Simulation summary

formula  symmetry  case  functional  remark  substitutional energy [eV]
IrRh3O8  C2/m  Al_Rh (site 1 of 2), 1/6 substitution  r2SCAN  doubtful: it includes the strain energy of another functional's geometry  -5.22
NbMo2CN2  P3m1  F substituting for C, 1 in 4  PBE  -  0.59